Calculated properties

Within r²SCAN, Na₂Cu₃Ge₄O₁₂ in P1̄ is found to have a vibrational free energy (50 K) of 69 meV/atom, a vibrational free energy (100 K) of 67 meV/atom, a vibrational free energy (200 K) of 57 meV/atom, a vibrational free energy (298 K) of 40 meV/atom, a vibrational free energy (600 K) of -49 meV/atom and a vibrational free energy (1000 K) of -221 meV/atom. Within r²SCAN+rVV10, α-SnS in Pnma is found to have a vibrational free energy (50 K) of 27 meV/atom, a vibrational free energy (100 K) of 21 meV/atom, a vibrational free energy (200 K) of -2 meV/atom, a vibrational free energy (298 K) of -37 meV/atom, a vibrational free energy (600 K) of -185 meV/atom and a vibrational free energy (1000 K) of -442 meV/atom.